Simulation summary

Within PBEsol, the magnesium cadmium palladium silicide MgCdPd3Si (space group R3m) (-0.8% axial strain in the [1-100] direction) (remark: without LO-TO splitting) is found to have a top optical phonon of 370 cm⁻¹. the potassium zinc antimonide K4ZnSb2 (space group R-3m) (under biaxial strain of +1% in the (10-10) plane) was studied in HSE06 (remark: without LO-TO splitting), where its top optical phonon equals 274 cm⁻¹.